[HSE06 hybrid DFT] CdCu2GeO4 (space group Pmn21): mean atomic volume = 12.9 Å³ per atom
[r2SCAN+rVV10] Mn2LuPbTe8 (space group P4mm), wavelength: 633, thickness: 10: a* (CIE 1976 L*a*b*) = 14, b* (yellowness/blueness) = -18, chroma = 23, flat-surface absorptance averaged over the solar spectrum = 47 %, luminous transmittance in daylight (10 nm film) = 68 %, hyperbolic bandwidth = 1.66 eV
[DFT-LDA] AlGaBaLi2O2N2 (space group P2/m): E_form = -1.84 eV/atom
[r2SCAN meta-GGA] Be3Ru (space group P21/c), (010) surface plane: specific surface energy = 2.84 J m⁻²